DFT results

Compound, Symmetry, Method, ΔE_f [eV per atom]
SbTeSe, No. 12, PET-OMAD-S (machine-learned potential), -0.13
Y2PdAuAl4, Amm2, DFT (PBEsol), -0.78
cesium copper tribromide (CsCuBr3), No. 139, DFT-LDA, -1.34
Si11Ge, No. 5, GAM, 0.26
In3Al3As2Sb4, No. 8, MACE-MPA-0 (machine-learned potential), -0.16
Ta3Nb4CN6, P3m1, hybrid DFT (HSE06), -1.15
ZrU3S4Se4, No. 6, DFT (PBEsol), -1.30
Nb2NiPt, C2/m, DFT (r2SCAN), -0.40